When Ba7Sc7F34 (space group C2/m) is calculated with r2SCAN, the Ba 5p orbital occupancy per atom is 5.9, the barium 5p band centre (filled states only, valence band top at zero) is -15.54 eV, the Sc 3d orbital occupancy per atom is 1.1, the scandium 3d band centre (filled states only, valence band top at zero) is -8.75 eV, the F 2p orbital occupancy per atom is 5.6 and the fluorine 2p band centre (filled states only, valence band top at zero) is -8.42 eV.
When Zr3Ni3Ga8 (space group C2/m) is calculated with r2SCAN, the Ga 4p orbital occupancy per atom is 2.3 and the gallium 4p band centre (filled states only, Fermi level at zero) is -3.93 eV.
We ran r2SCAN on Sr$_{6}$In$_{5}$Sn (space group Cmmm, no. 65) and found that its In 5s orbital occupancy per atom is 1.6, its indium 5s band centre (filled states only, Fermi level at zero) is -5.17 eV, its In 5p orbital occupancy per atom is 2.6, its indium 5p band centre (filled states only, Fermi level at zero) is -1.25 eV, its Sn 5s orbital occupancy per atom is 1.7 and its tin 5s band centre (filled states only, Fermi level at zero) is -6.93 eV.
When InSb3 (space group P4/nmm) is calculated with r²SCAN+rVV10, the In 5s orbital occupancy per atom is 1.3, the indium 5s band centre (filled states only, Fermi level at zero) is -5.26 eV, the In 5p orbital occupancy per atom is 1.8, the Sb 5s orbital occupancy per atom is 1.7, the antimony 5s band centre (filled states only, Fermi level at zero) is -9.11 eV and the Sb 5p orbital occupancy per atom is 3.2.
We ran r2SCAN on MgSn$_{4}$ (space group P2$_{1}$/c, no. 14) and found that its Sn 5s orbital occupancy per atom is 1.5, its tin 5s band centre (filled states only, Fermi level at zero) is -7.19 eV, its Sn 5p orbital occupancy per atom is 2.7 and its tin 5p band centre (filled states only, Fermi level at zero) is -2.79 eV.
When Fe$_{2}$CoPdN (space group P4/mmm, no. 123) is calculated with r2SCAN, the Fe 3d orbital occupancy per atom is 6.5, the iron 3d band centre (filled states only, Fermi level at zero) is -3.48 eV, the Co 3d orbital occupancy per atom is 7.7, the cobalt 3d band centre (filled states only, Fermi level at zero) is -2.45 eV, the Pd 4d orbital occupancy per atom is 9.4 and the palladium 4d band centre (filled states only, Fermi level at zero) is -3.43 eV.
We ran r2SCAN on Ca$_{2}$Ni$_{2}$GaC (space group Immm, no. 71) and found that its Ni 3d orbital occupancy per atom is 8.8, its nickel 3d band centre (filled states only, Fermi level at zero) is -2.33 eV, its Ga 4s orbital occupancy per atom is 1.5, its gallium 4s band centre (filled states only, Fermi level at zero) is -6.77 eV, its Ga 4p orbital occupancy per atom is 2.9 and its gallium 4p band centre (filled states only, Fermi level at zero) is -2.46 eV.
We ran r²SCAN+rVV10 on Y$_{8}$GeSb$_{5}$ (space group I-4, no. 82) and found that its Sb 5s orbital occupancy per atom is 1.5, its antimony 5s band centre (filled states only, Fermi level at zero) is -9.92 eV, its Sb 5p orbital occupancy per atom is 3.8 and its antimony 5p band centre (filled states only, Fermi level at zero) is -3.13 eV.
When MgTi$_{4}$S$_{8}$ (space group C2/m, no. 12) is calculated with r2SCAN, the Ti 3d orbital occupancy per atom is 2.7, the titanium 3d band centre (filled states only, Fermi level at zero) is -3.54 eV, the S 3p orbital occupancy per atom is 4.7 and the sulfur 3p band centre (filled states only, Fermi level at zero) is -3.77 eV.
We ran r2SCAN on Ti$_{3}$Co (space group Cmcm, no. 63) and found that its Ti 3d orbital occupancy per atom is 2.9, its titanium 3d band centre (filled states only, Fermi level at zero) is -1.46 eV, its Co 3d orbital occupancy per atom is 7.9 and its cobalt 3d band centre (filled states only, Fermi level at zero) is -2.31 eV.
We ran r2SCAN on UOsB4 (space group Cmmm) and found that its U 6d orbital occupancy per atom is 2.6, its uranium 6d band centre (filled states only, Fermi level at zero) is -4.94 eV, its U 5f orbital occupancy per atom is 2.9, its uranium 5f band centre (filled states only, Fermi level at zero) is -1.09 eV, its Os 5d orbital occupancy per atom is 6.6 and its osmium 5d band centre (filled states only, Fermi level at zero) is -3.95 eV.
When CuMnSe$_{2}$ (space group P-4m2, no. 115) is calculated with r2SCAN, the Cu 3d orbital occupancy per atom is 9.6, the copper 3d band centre (filled states only, Fermi level at zero) is -2.26 eV, the Mn 3d orbital occupancy per atom is 5.3, the manganese 3d band centre (filled states only, Fermi level at zero) is -3.12 eV, the Se 4p orbital occupancy per atom is 4.9 and the selenium 4p band centre (filled states only, Fermi level at zero) is -3.15 eV.